DFT results

Task: estimate the r2SCAN result for ZnCu6Mg5 [Immm].
Answer: DOS at E_F 0.26 per eV per atom

Q: What does HSE06 give for C15H11Br2MnN3 [C2/c]?
A: The calculated E_g^dir is 2.78 eV.

Task: estimate the r2SCAN result for MnCuRbS3 [P21/m].
Answer: magnetic moment per atom 0.50 μ_B/atom

Task: estimate the r2SCAN result for Cu2AgLaF8 [I-4].
Answer: m(Ag) 0.03 Bohr magnetons